First-principles data

MoN (space group F-43m) | DFT (PBEsol) | energy of formation -0.22 eV/atom; vs experimental value: MoN (phase not stated): formation enthalpy -70 kJ/mol